Computed values

compound	space group	system	method	remark	result
Eu2CdAs2	Cmc21	(010) surface, ending in Eu over As	r²SCAN+rVV10	-	atom-projected moment m of the Eu atoms closest to the surface 6.91 μB
olivine-type CaMgGeO<sub>4</sub>	-	neutral missing germanium atom, Ge-rich	DFT-r2SCAN	-	E<sub>form</sub> 9.52 eV
Dy<sub>2</sub>OS<sub>2</sub>	P2<sub>1</sub>/c, no. 14	nitrogen replacing oxygen, in the growth that favours it most	r²SCAN with HSE06 band edges	-	energy of formation for net charge +3 with the electron chemical potential at the VBM 0.23 eV; energy of formation for net charge +2 with the electron chemical potential at the VBM 0.35 eV; energy of formation for net charge +1 with the electron chemical potential at the VBM 0.72 eV; energy of formation for net charge -1 with the electron chemical potential at the VBM 2.45 eV
K2NiF4-type Ca<sub>2</sub>GeO<sub>4</sub>	I4/mmm, no. 139	aluminum replacing germanium	r²SCAN with HSE06 band edges	further charges may be stable	E<sub>ZPL</sub> (electron capture, initial charge 0) 4.01 eV; Franck-Condon shift d<sub>FC</sub> for capture of an electron by a center of charge 0 1.18 eV; mean phonon energy ħω for electron capture at q = 0 55 meV; HR factor S, lower limit (e⁻ capture, charge state 0) 21.6; classical barrier for nonradiative electron capture in the 0 charge state 1.69 eV; E<sub>em</sub> (radiative e⁻ capture, initial charge 0) 2.83 eV